Within PBE0@PBE, the LiBeAs (001) surface (P4/nmm, #129) (6.1-Å-thick slab) is found to have an ionization potential (IP) of 3.94 eV.

the SnCdTe₂ (112̄0) surface (R3̄m, #166) (4.5-Å-thick slab) was studied in DFT-PBE, where its ionization potential (IP) equals 4.93 eV.

The (100) surface of Ge5Si (Imm2) (4.0 Å film, hydrogen-capped) was studied in PBE0@PBE, where its ionization potential (IP) equals 5.75 eV.

A nanosheet of BiInSb₂Te₆ (Cm, #8) (1L nanosheet) was studied in PBE+D3(BJ) (remark: doubtful), where its ionization potential (IP) equals 4.93 eV.

Within DFT-PBEsol, the (11-20) surface of ScGaN2 (P3m1) (10.1 Å film) is found to have an ionization potential (IP) of 4.39 eV.

The (010) surface of CuGaSSe (Cc) (11.5 Å film) was studied in DFT-HSE06, where its ionization potential (IP) equals 5.96 eV.

Within DFT-PBE, the brookite TiO₂ (010) surface (9.3-Å-thick slab) is found to have an ionization potential (IP) of 7.90 eV. Experiment gives TiO2 (phase not stated) an ionisation energy of 7.3 eV.

the ordered LiTa₀.₅Nb₀.₅O₃ (112̄0) surface (R3̄, #148) (7.7-Å-thick slab) was studied in HSE06@PBE, where its ionization potential (IP) equals 8.06 eV.

the ordered In₀.₈Al₀.₂P₀.₆Sb₀.₄ (112̄0) surface (R3m, #160) (8.6-Å-thick slab) was studied in DFT-PBEsol, where its ionization potential (IP) equals 5.00 eV.

Within DFT-PBEsol, the (100) surface of LaSbO4 (Pbcn) (8.1 Å film) is found to have an ionization potential (IP) of 6.70 eV.

Within DFT-PBEsol, the (10-10) surface of PbCdS2 (R-3m) (6.9 Å film) is found to have an ionization potential (IP) of 5.50 eV.

Within DFT-PBEsol, the ordered Mg₀.₅Zn₀.₅O (112̄0) surface (R3m, #160) (4.9-Å-thick slab) is found to have an ionization potential (IP) of 5.50 eV.

Within DFT-PBEsol, the B₂AsSb (112̄0) surface (R3m, #160) (7.1-Å-thick slab) is found to have an ionization potential (IP) of 4.99 eV.

Within HSE06@PBE, the GeSi₂N₄ (100) surface (P2₁/m, #11) (13.5-Å-thick slab) is found to have an ionization potential (IP) of 7.76 eV.

the wolframite InTaO₄ (001) surface (5.2-Å-thick slab) was studied in DFT-r2SCAN, where its ionization potential (IP) equals 7.19 eV.

The (001) surface of RbF (Fm-3m) (13.7 Å film) was studied in DFT (LDA), where its ionization potential (IP) equals 6.08 eV.